a dielectric-dependent hybrid with spin–orbit coupling predicts that the KNbO₃/SrTiO₃ heterojunction on a (001) SrTiO₃ substrate has a hole barrier from the first layer into the second of -0.245 eV, a calculated first layer's gap of 2.98 eV and a calculated second layer's gap of 3.45 eV.

r2SCAN+rVV10 with HSE06 band edges gives ZnP₂(001) [P4₃2₁2] grown on NdB₃O₆(101̄) [C2/c] (remark: 4f levels left out) a valence offset (film less substrate) of 3.08 eV and a conduction offset (film less substrate) of -2.25 eV.

a dielectric-dependent hybrid with spin–orbit coupling gives the β-Al₀.₂₅Ga₁.₇₅O₃/β-AlIn₀.₅Ga₀.₅O₃ heterojunction on a (010) β-Al₁.₂₅In₀.₅Ga₀.₂₅O₃ substrate an electron barrier from the first layer into the second of -0.165 eV, a calculated first layer's gap of 5.20 eV and a calculated second layer's gap of 5.16 eV.

r2SCAN+rVV10 predicts that I41/amd Sn(100) on Pm-3m TbZn(110), fit 2 has a work of separation of 2.05 J/m², a shortest distance across of 2.89 Å and a contact potential of 0.331 eV.

r2SCAN with HSE06 band edges predicts that BaGe on Si(111) has an electron barrier of 0.693 eV and a hole barrier of 0.426 eV.

r2SCAN+rVV10 gives FeAs₂(101) [Pnnm]/Ba₂SnO₄(001) [I4/mmm] a work of separation of 0.705 J/m², a shortest distance across of 2.07 Å and an interface dipole of 3.18 eV.

r2SCAN+rVV10 predicts that P-3m1 CaMg2Sb2(0001) on P-4m2 Ga2AsP(100) [zincblende (110)] has a work of separation of 0.897 J/m², a shortest distance across of 2.48 Å and an interface dipole of -1.44 eV.

As measured, ZnS (P63mc) has a band gap of 3.83 eV (8H). hybrid DFT (HSE06) predicts that 8H-ZnS has a calculated band gap of 3.39 eV.